Crystal, System, Theory, Remark, Thermochemical threshold at 0 K [eV]
gas-phase dissociative electron attachment e⁻ + Ru(allyl)Br(CO) → RuBr(CO) + allyl⁻, -, r2SCAN-D4//ωB97X-D3(BJ), not checked against measurements; a ground state's spin is unsure, 3.01
gas-phase ion-pair formation e⁻ + AuMe2 → AuMe⁺ + CH3⁻ + e⁻, -, r2SCAN-D4//ωB97X-D3(BJ), not checked against measurements, 10.75
the gas-phase dissociative ionization e⁻ + TiMe3 → TiMe2⁺ + CH3 + 2 e⁻, -, r2SCAN-D4//ωB97X-D3(BJ), not checked against measurements, 9.34
dissociative electron attachment to gas-phase GeCl4(NH3) producing GeCl4⁻ and NH3, -, ωB97M-V//ωB97X-D3(BJ), not checked against measurements, -1.79
gas-phase ion-pair formation e⁻ + InCl2(NEt2) → InCl2⁻ + NEt2⁺ (rearranged) + e⁻, -, r2SCAN-D4//ωB97X-D3(BJ), not checked against measurements, 4.16
gas-phase dissociative ionization e⁻ + PCl2(SMe) → PCl2⁺ + SMe + 2 e⁻, -, r2SCAN-D4//ωB97X-D3(BJ), not checked against measurements, 11.23
Cl⁻ + TaF3⁺ ion-pair channel of gas-phase TaF3Cl under electron impact, -, CCSD(T)//ωB97X-D3(BJ), not checked against measurements, 8.76
gas-phase dissociative ionization e⁻ + ZnEt(nPr) → Zn(nPr) + C2H5⁺ + 2 e⁻, -, CCSD(T)//ωB97X-D3(BJ), not checked against measurements, 11.01
dissociative electron attachment to gas-phase WF2Cl yielding WF2⁻ + Cl, -, r2SCAN-D4//ωB97X-D3(BJ), not checked against measurements; a ground state's spin is unsure, 3.38
gas-phase dissociative electron attachment e⁻ + IrMe(CO)4 → Ir(CO)4 + CH3⁻, -, B2GP-PLYP-D3(BJ)//ωB97X-D3(BJ), not checked against measurements, 2.42
the gas-phase ion-pair formation e⁻ + AlMe → Al⁺ + CH3⁻ + e⁻, -, ωB97M-V//ωB97X-D3(BJ), not checked against measurements, 8.73
the gas-phase dissociative electron attachment e⁻ + AlCl3(NHMe2) → AlCl3⁻ + HNMe2, -, B2GP-PLYP-D3(BJ)//ωB97X-D3(BJ), not checked against measurements, 0.58
gas-phase dissociative ionization e⁻ + MoCl4(PMe3)2 → MoCl4(PMe3) + PMe3⁺ + 2 e⁻, -, r2SCAN-D4//ωB97X-D3(BJ), not checked against measurements, 8.81
the gas-phase dissociative ionization e⁻ + Ta(SH)2 → Ta(SH) + SH⁺ + 2 e⁻, -, r2SCAN-D4//ωB97X-D3(BJ), not checked against measurements; a ground state's spin is unsure, 14.39
the gas-phase ion-pair formation e⁻ + SnCl2(thf) → SnCl2⁻ + THF⁺ + e⁻, thf: tetrahydrofuran, PBE0-D3(BJ)//ωB97X-D3(BJ), not checked against measurements, 8.28
gas-phase dissociative ionization e⁻ + CH2FCHF → CHF=CHF + H⁺ + 2 e⁻, "parent molecule: 1,2-difluoroethyl radical", ωB97M-V//ωB97X-D3(BJ), not checked against measurements, 15.07